Computed values

Formula, Space group, Case, Functional, Remark, Average electron effective mass [mₑ], expt.
defect chalcopyrite CdGa₂Te₄, -, ε_biax = +1% in the (100) plane, PW91, -, 0.11, -
ZnCl₂, -, two-dimensional crystal, WC, -, 0.63, -
HfO₂, "Pca2₁, no. 29", -, PBE, -, 1.89, -
cubic CsO₄Cl, -, uniaxial [110] strain of +0.5%, LDA, -, 0.58, -
kalsilite (KAlSiO4), P63, "-3% biaxial strain in the (11-20) plane, other dimensions held", optB88-vdW, -, 0.50, -
WMoTe₄, "P6̄m2, no. 187", "biaxially strained by +1.5% in the (0001) plane, cell otherwise fixed", rev-vdW-DF2, doubtful, 0.80, -
alpha-HgS, -, ε_biax = -1% in the (0001) plane, revPBE+D3(BJ), -, 0.64, "unstrained HgS (β, F-43m): electron mass = 0.028 m_e"
ZnSnO₃, "R3c, no. 161", -, rev-vdW-DF2, -, 0.16, -
HfSiC2, P63mc, -, r2SCAN, -, 0.34, -
Ga₃AlSb₄, "R3m, no. 160", -, LDA, doubtful: the gap is so narrow that the bands may be inverted, 0.02, -
rocksalt SrSe, -, "biaxially strained by +3% in the (001) plane, cell otherwise fixed", GLLB-SC, doubtful, 0.43, -
Al₃PAsSb, "P3m1, no. 156", -, PBE+D2, -, 0.15, -
BaSrHf2O6, Pmm2, -, PBE, -, 0.49, -
GaLuO₃, "R3̄, no. 148", -, PBE, -, 0.33, -
ScNbO₄, "P4̄m2, no. 115", -, PBEsol, doubtful, 0.59, -
GeSi₇C₈, "R3m, no. 160", -, GFN1-xTB (tight binding), -, 0.62, -